Computed values

1. SnMgNa2 (space group P6_3/mmc): HSE06+D3 formation energy -0.28 eV per atom
2. Al3Ge (space group Pmma), no spin: r2SCAN formation energy 0.04 eV per atom
3. Al4ZnAg (space group P6_3/mmc): r2SCAN formation energy 0.01 eV per atom
4. Al9Co2Sr (space group P6/mmm): r2SCAN formation energy -0.40 eV per atom
5. BeCd4Te5 (space group I-4m2): r²SCAN+rVV10 formation energy -0.47 eV per atom
6. Cu3Zn3In (space group I4mm): r2SCAN formation energy -0.02 eV per atom
7. Zr3O4 (space group Amm2): PBEsol formation energy -3.02 eV per atom
8. Ta2Mn3O8 (space group I4_1/a): r²SCAN+U formation energy -2.68 eV per atom
9. ordered Sr0.25Ca0.75SnO3 (space group Pm): r2SCAN formation energy -2.49 eV per atom
10. PdNi5Sb2 (space group I-4m2): r2SCAN formation energy -0.11 eV per atom
11. In2Sn2Te3 (space group R-3m): r²SCAN+rVV10 formation energy -0.24 eV per atom
12. AlGa2ZnLaP4O (space group P3m1): HSE06 formation energy -1.15 eV per atom